When tetragonal LaGdZn2As2O2 (P4mm, no. 99) is calculated with r2SCAN meta-GGA, the total magnetic moment per atom is 0.00 μB per atom. When orthorhombic La3Ni3Al (Cmcm, no. 63) is calculated with r2SCAN meta-GGA, the bulk elastic modulus is 64 GPa. We ran r2SCAN+U+rVV10 on Cs2MoCl6 (Fm-3m) and found that its second-order elastic constant C11 is 19.1 GPa, its second-order elastic constant C12 is 14.6 GPa and its second-order elastic constant C44 is 11.0 GPa. When tetragonal Hf3RuZn2 (P4/mmm, no. 123) is calculated with r2SCAN meta-GGA, the real dielectric function ε1(633 nm) is 3.5 and the Im(ε) at 633 nm is 31. When Ba2CaIn2P4 (C2/m) is calculated with r2SCAN+rVV10, the VBM-referenced center of mass of the occupied P 3p partial DOS is -2.08 eV. We ran r2SCAN+rVV10 on CaPb5Te6 (C2/m) and found that its formation energy relative to the convex hull is 9 meV/atom, its cohesive energy (E_coh) is 3.45 eV/atom, its density is 7.51 g cm⁻³ and its spin-orbit-corrected formation energy per atom is -0.641 eV/atom. We ran r2SCAN with spin–orbit coupling on tetragonal VFe3Pt12 (P4/mmm, no. 123) and found that its V orbital moment for magnetization along the c axis is 0.099 μ_B and its m_orb(V) for M ∥ a is 0.075 μ_B. We ran r2SCAN shifted to the HSE06 gap on BaZrF6 (R-3m) and found that its refractive index extrapolated to infinite wavelength is 1.53, its electronic part of the relative permittivity (εel) is 2.34, its index of refraction at 589 nm is 1.54, its optical anisotropy Δn in the long-wavelength limit is 0.029, its Δn at 589 nm is 0.030 and its Abbe number is 84. We ran r2SCAN meta-GGA on monoclinic Ba2Pd6CuSi (C2/m, no. 12) and found that its Ba 5p orbital occupancy per atom is 6.0, its mean energy of the filled barium 5p states measured from the Fermi level is -13.27 eV, its Pd 4d orbital occupancy per atom is 9.5, its mean energy of the filled palladium 4d states measured from the Fermi level is -2.70 eV, its Cu 3d orbital occupancy per atom is 9.8 and its mean energy of the filled copper 3d states measured from the Fermi level is -2.35 eV. When rhombohedral Li(O2)4 (R-3m, no. 166) is calculated with r2SCAN+rVV10, the fractional change in magnetic moment per fractional change in volume is 0.20 and the modulus of hydrostatic compression is 22.9 GPa. When monoclinic SrGaSn2 (C2/c, no. 15) is calculated with r2SCAN meta-GGA, the DOS at the Fermi level (SOC included) is 0.43 per eV per atom. We ran r2SCAN meta-GGA on tetragonal La2CuAl7 (P4mm, no. 99) and found that its wavelength of the reflectance dip is 480 nm and its reflectance at the dip minimum is 57 %.